{"compound": "Ca2SrAs2", "space_group": "P-3m1, trigonal", "method": "SevenNet-0 (machine-learned potential)", "Hill-averaged shear modulus GH [GPa]": 11.91, "E_VRH [GPa]": 31.85, "stiffness matrix element C11 [GPa]": 48.82, "stiffness matrix element C12 [GPa]": 29.19, "stiffness matrix element C13 [GPa]": 26.04, "stiffness matrix element C33 [GPa]": 38.12}
{"compound": "Sn4P5", "space_group": "C2/m", "method": "SevenNet-l3i5 (machine-learned potential)", "remark": "doubtful: it relaxed to a cell whose proportions differ from the given one's by over 8%", "Hill-averaged shear modulus GH [GPa]": 19.95, "E_VRH [GPa]": 52.46, "Poisson's ratio (Hill)": 0.315, "longitudinal wave velocity of the polycrystalline aggregate [km s⁻¹]": 3.880, "polycrystalline shear wave velocity [km s⁻¹]": 2.017, "θD from elastic constants [K]": 234.0}
{"compound": "Ga7P5As2", "space_group": "I-4m2, tetragonal", "method": "MACE-MPA-0+D3(BJ) (machine-learned potential)", "Hill-averaged shear modulus GH [GPa]": 41.01, "E_VRH [GPa]": 105.6, "stiffness matrix element C11 [GPa]": 144.4, "stiffness matrix element C12 [GPa]": 38.85, "stiffness matrix element C13 [GPa]": 64.21, "stiffness matrix element C33 [GPa]": 121.8}
{"compound": "CdAg2GeSeTe3", "space_group": "Aem2, orthorhombic", "system": "Cm configuration, 42% heteroatomic pairs", "method": "PET-OMat-S (machine-learned potential)", "Hill-averaged shear modulus GH [GPa]": 13.49, "E_VRH [GPa]": 36.32, "highest phonon frequency at q = 0 for the cell used in the calculation [cm⁻¹]": 226.6, "E_rel (reference: Cm ordering, 50% unlike pairs) [meV/atom]": 0.756, "Poisson's ratio (Hill)": 0.346, "longitudinal wave velocity of the polycrystalline aggregate [km s⁻¹]": 3.184}